DFT results

We ran DFT-HSE06 on tetragonal Co<sub>2</sub>RuGeSi<sub>2</sub> (space group No. 99) and found that its density of states N(E) averaged over approximately E<sub>F</sub> ± 0.2 eV is 0.152 states/eV per atom, its spin polarization near E<sub>F</sub> is 15.04 %, its arithmetic mean of the Voigt and Reuss shear moduli is 58.96 GPa, its Hill-averaged Young's modulus is 162.3 GPa, its second-order elastic constant C<sub>11</sub> is 379.4 GPa and its second-order elastic constant C<sub>12</sub> is 120.0 GPa.
When rhombohedral RbCd<sub>4</sub>P<sub>2</sub>Bi (space group No. 166) is calculated with DFT-HSE06, the density of states N(E) averaged over approximately E<sub>F</sub> ± 0.2 eV is 0.039 states/eV per atom.
When MgCuO2 (space group Cmme) (+3% uniaxial strain along [010], other dimensions held) is calculated with DFT-PBEsol, the density of states N(E) averaged over approximately E<sub>F</sub> ± 0.2 eV is 0.259 states/eV per atom, the energy difference ΔE with respect to the unstrained lattice is 7.553 meV atom⁻¹ and the σ (uniaxial, tension positive) is 8.047 GPa.
We ran r2SCAN+SOC on orthorhombic CuRhZr<sub>4</sub> (space group No. 65) (at the lattice parameters of Ti<sub>4</sub>RhCu) and found that its density of states N(E) averaged over approximately E<sub>F</sub> ± 0.2 eV is 0.394 states/eV per atom.
We ran WC on orthorhombic In<sub>3</sub>SbTe<sub>2</sub> (space group No. 71) (0.5 GPa) and found that its density of states N(E) averaged over approximately E<sub>F</sub> ± 0.2 eV is 0.297 states/eV per atom.
When orthorhombic Nb<sub>2</sub>VC<sub>2</sub> (space group No. 71) is calculated with HSEsol+SOC, the density of states N(E) averaged over approximately E<sub>F</sub> ± 0.2 eV is 0.307 states/eV per atom.
We ran DFT-PBEsol on tetragonal Pt<sub>3</sub>Ir<sub>5</sub> (space group No. 123) and found that its density of states N(E) averaged over approximately E<sub>F</sub> ± 0.2 eV is 1.253 states/eV per atom, its arithmetic mean of the Voigt and Reuss shear moduli is 159.5 GPa, its Hill-averaged Young's modulus is 414.3 GPa, its second-order elastic constant C<sub>11</sub> is 564.6 GPa, its second-order elastic constant C<sub>12</sub> is 210.2 GPa and its second-order elastic constant C<sub>13</sub> is 261.9 GPa.
We ran mBEEF on rhombohedral Cd<sub>2</sub>Ir<sub>3</sub>Zr<sub>2</sub> (space group No. 166) and found that its density of states N(E) averaged over approximately E<sub>F</sub> ± 0.2 eV is 0.489 states/eV per atom.
When YCu5As (space group P4/mmm) is calculated with DFT-PBEsol, the density of states N(E) averaged over approximately E<sub>F</sub> ± 0.2 eV is 0.425 states/eV per atom.
When trigonal ordered Ga<sub>0.75</sub>Al<sub>0.25</sub>As<sub>0.25</sub>Sb<sub>0.75</sub> (space group No. 156) (under uniaxial strain of -2% in the [11-20] direction) is calculated with DFT-PBEsol, the density of states N(E) averaged over approximately E<sub>F</sub> ± 0.2 eV is 0.033 states/eV per atom, the energy difference ΔE with respect to the unstrained lattice is 2.892 meV atom⁻¹ and the σ (uniaxial, tension positive) is -1.743 GPa.
When FeCo4Ga3 (space group P4/mmm) is calculated with DFT-r2SCAN, the density of states N(E) averaged over approximately E<sub>F</sub> ± 0.2 eV is 0.287 states/eV per atom, the spin polarization near E<sub>F</sub> is 29.26 % and the maximum spin magnetic moment on a single atom is 3.082 μ_B.
When rhombohedral IrV<sub>2</sub>C (space group No. 160) (ε = +1% along [11-20], all other strain components zero) is calculated with DFT-HSE06, the density of states N(E) averaged over approximately E<sub>F</sub> ± 0.2 eV is 0.247 states/eV per atom, the mean Fermi speed is 4.982 10⁵ m/s, the energy difference ΔE with respect to the unstrained lattice is 1.936 meV atom⁻¹ and the σ (uniaxial, tension positive) is 5.465 GPa.
We ran DFT-PBEsol on hexagonal Cu<sub>2</sub>BaSi (space group No. 194) and found that its density of states N(E) averaged over approximately E<sub>F</sub> ± 0.2 eV is 0.401 states/eV per atom, its arithmetic mean of the Voigt and Reuss shear moduli is 27.74 GPa, its Hill-averaged Young's modulus is 72.90 GPa, its second-order elastic constant C<sub>11</sub> is 153.1 GPa, its second-order elastic constant C<sub>12</sub> is 56.77 GPa and its second-order elastic constant C<sub>13</sub> is 22.57 GPa.
We ran DFT-PBEsol on Zr5Hg (space group P4/mmm) and found that its density of states N(E) averaged over approximately E<sub>F</sub> ± 0.2 eV is 1.083 states/eV per atom.
We ran DFT-r2SCAN on tetragonal IrLaMgGe<sub>2</sub> (space group No. 119) and found that its density of states N(E) averaged over approximately E<sub>F</sub> ± 0.2 eV is 0.429 states/eV per atom, its direction-averaged ω<sub>p</sub> is 3.319 eV, its ab-plane unscreened plasma frequency is 3.310 eV, its free-carrier plasma energy in the c direction is 3.337 eV, its ρ × λ (directional average) is 21.98 10⁻¹⁶ Ω m² and its ρλ perpendicular to the c-axis is 22.38 10⁻¹⁶ Ω m².
When hexagonal TiBaAs<sub>2</sub> (space group No. 194) ((0001) in-plane biaxial strain of +1.2%) is calculated with DFT-PBEsol, the density of states N(E) averaged over approximately E<sub>F</sub> ± 0.2 eV is 0.297 states/eV per atom, the energy difference ΔE with respect to the unstrained lattice is 1.885 meV atom⁻¹ and the average in-plane stress (tensile positive) is 0.983 GPa.
When cubic Ga<sub>7</sub>Hf (space group No. 225) is calculated with r2SCAN+SOC, the density of states N(E) averaged over approximately E<sub>F</sub> ± 0.2 eV is 0.438 states/eV per atom.
When orthorhombic Cu<sub>3</sub>AgNi (space group No. 44) ((001) in-plane biaxial strain of -3%) is calculated with DFT-PBEsol, the density of states N(E) averaged over approximately E<sub>F</sub> ± 0.2 eV is 0.478 states/eV per atom, the energy difference ΔE with respect to the unstrained lattice is 11.83 meV atom⁻¹ and the average in-plane stress (tensile positive) is -4.851 GPa.
When tetragonal Ag<sub>4</sub>Ti<sub>3</sub>Sc (space group No. 107) (at the lattice parameters of Zr<sub>3</sub>ScAg<sub>4</sub>) is calculated with rev-vdW-DF2, the density of states N(E) averaged over approximately E<sub>F</sub> ± 0.2 eV is 0.795 states/eV per atom.
We ran DFT (LDA) on rhombohedral LaLuO<sub>2</sub> (space group No. 166) and found that its density of states N(E) averaged over approximately E<sub>F</sub> ± 0.2 eV is 0.249 states/eV per atom.
When tetragonal ZnCoRhTa (space group No. 119) (5 GPa) is calculated with DFT-r2SCAN, the density of states N(E) averaged over approximately E<sub>F</sub> ± 0.2 eV is 0.331 states/eV per atom and the mean Fermi speed is 5.627 10⁵ m/s.
When Nb2V3Fe (space group R-3m) (+1.5% biaxial strain in the (0001) plane) is calculated with DFT (LDA), the density of states N(E) averaged over approximately E<sub>F</sub> ± 0.2 eV is 0.979 states/eV per atom.
We ran DFT-HSE06 on tetragonal ZnCuSr<sub>2</sub>O<sub>4</sub> (space group No. 123) ((001) in-plane biaxial strain of -1%) and found that its density of states N(E) averaged over approximately E<sub>F</sub> ± 0.2 eV is 0.065 states/eV per atom, its energy difference ΔE with respect to the unstrained lattice is 2.188 meV atom⁻¹ and its average in-plane stress (tensile positive) is -2.233 GPa.
When tetragonal Al<sub>6</sub>IrLa (space group No. 123) is calculated with LAK, the density of states N(E) averaged over approximately E<sub>F</sub> ± 0.2 eV is 0.315 states/eV per atom.
We ran r2SCAN+D4 on trigonal Ga<sub>2</sub>InN<sub>2</sub>As (space group No. 156) (5 GPa) and found that its density of states N(E) averaged over approximately E<sub>F</sub> ± 0.2 eV is 0.074 states/eV per atom.
When tetragonal S (space group No. 136) is calculated with DFT (LDA), the density of states N(E) averaged over approximately E<sub>F</sub> ± 0.2 eV is 0.517 states/eV per atom and the mean Fermi speed is 5.377 10⁵ m/s.
When tetragonal Ga<sub>3</sub>Ni<sub>2</sub>Co (space group No. 123) (2 GPa) is calculated with DFT-HSE06, the density of states N(E) averaged over approximately E<sub>F</sub> ± 0.2 eV is 0.239 states/eV per atom.
We ran DFT-r2SCAN on tetragonal Fe<sub>2</sub>SrSiP (space group No. 107) (at the lattice parameters of CaFe<sub>2</sub>SiP) and found that its density of states N(E) averaged over approximately E<sub>F</sub> ± 0.2 eV is 0.635 states/eV per atom.
We ran r2SCAN+rVV10 on cubic Sn<sub>2</sub>Cu (space group No. 225) (remark: doubtful) and found that its density of states N(E) averaged over approximately E<sub>F</sub> ± 0.2 eV is 0.463 states/eV per atom and its mean Fermi speed is 11.27 10⁵ m/s.
We ran MS-PBEl on A15 Nb3Si (space group Pm-3n) and found that its density of states N(E) averaged over approximately E<sub>F</sub> ± 0.2 eV is 1.298 states/eV per atom.
We ran DFT-r2SCAN on rhombohedral CdIr<sub>2</sub>Ba (space group No. 166) and found that its density of states N(E) averaged over approximately E<sub>F</sub> ± 0.2 eV is 0.607 states/eV per atom.
We ran DFT (LDA) on TaWMo4 (space group P-3m1) and found that its density of states N(E) averaged over approximately E<sub>F</sub> ± 0.2 eV is 0.478 states/eV per atom.